orthorhombic Co<sub>5</sub>Ge (space group Amm2, no. 38) by GGA-PBEsol (remark: doubtful: it relaxed to a cell whose proportions differ from the given one's by over 8%) -> mean density of states in a window of roughly ±0.4 eV centred on E<sub>F</sub> 1.206 states/eV per atom, spin polarisation near the Fermi level -51.98 %, largest normal-mode wavenumber at the simulation cell's Brillouin-zone center 310.8 cm^-1, largest atomic spin magnetic moment 1.368 Bohr magnetons
cubic ordered Sn<sub>0.5</sub>Ge<sub>0.5</sub> (space group F-43m, no. 216) by GGA-PBEsol -> mean density of states in a window of roughly ±0.4 eV centred on E<sub>F</sub> 0.071 states/eV per atom, largest normal-mode wavenumber at the simulation cell's Brillouin-zone center 227.3 cm^-1
TiRhCo2 (space group P4/mmm) by DFT-LDA -> mean density of states in a window of roughly ±0.4 eV centred on E<sub>F</sub> 1.334 states/eV per atom
Cu3Au-type Ni<sub>3</sub>In by BEEF-vdW -> mean density of states in a window of roughly ±0.4 eV centred on E<sub>F</sub> 1.149 states/eV per atom, spin polarisation near the Fermi level -32.58 %, largest atomic spin magnetic moment 0.256 Bohr magnetons
monoclinic NbTe<sub>3</sub>Se<sub>8</sub> (space group C2/m, no. 12) by DFT-LDA -> mean density of states in a window of roughly ±0.4 eV centred on E<sub>F</sub> 0.395 states/eV per atom
AlB2-type YB2 (space group P6/mmm) by r2SCAN+D3(BJ)-ATM -> mean density of states in a window of roughly ±0.4 eV centred on E<sub>F</sub> 0.296 states/eV per atom, Drude plasma energy ħω_p averaged over directions 5.231 eV, Drude plasma frequency for light polarized in the basal plane 5.430 eV, c-axis Drude plasma frequency 4.810 eV, product of resistivity and electron mean free path, averaged over directions 12.16 10⁻¹⁶ Ω m², (ρλ)_ab 11.10 10⁻¹⁶ Ω m²
trigonal VTa<sub>4</sub>NbC<sub>6</sub> (space group P3m1, no. 156) by r²SCAN -> mean density of states in a window of roughly ±0.4 eV centred on E<sub>F</sub> 0.352 states/eV per atom
tetragonal PdPtAgGa (space group I4/mmm, no. 139) by WC -> mean density of states in a window of roughly ±0.4 eV centred on E<sub>F</sub> 0.274 states/eV per atom
trigonal V<sub>3</sub>MoS<sub>5</sub>Se<sub>3</sub> (space group P3m1, no. 156), constrained to the W<sub>3</sub>MoS<sub>5</sub>Se<sub>3</sub> lattice by r2SCAN+D3(BJ) -> mean density of states in a window of roughly ±0.4 eV centred on E<sub>F</sub> 0.191 states/eV per atom, spin polarisation near the Fermi level -49.33 %, largest atomic spin magnetic moment 0.983 Bohr magnetons
tetragonal CoNi<sub>3</sub>Ga<sub>4</sub>Ge<sub>4</sub> (space group I-42m, no. 121), [110] axis strained uniaxially by -3.6% by GGA-PBEsol -> mean density of states in a window of roughly ±0.4 eV centred on E<sub>F</sub> 0.481 states/eV per atom, strain-induced change in total energy 9.311 meV atom⁻¹, axial stress under uniaxial loading (tensile positive) -5.696 GPa
trigonal FeHfSb<sub>2</sub> (space group P-3m1, no. 164) by mTASK -> mean density of states in a window of roughly ±0.4 eV centred on E<sub>F</sub> 0.456 states/eV per atom
Ag4AuSn (space group C2) by rev-vdW-DF2 -> mean density of states in a window of roughly ±0.4 eV centred on E<sub>F</sub> 0.270 states/eV per atom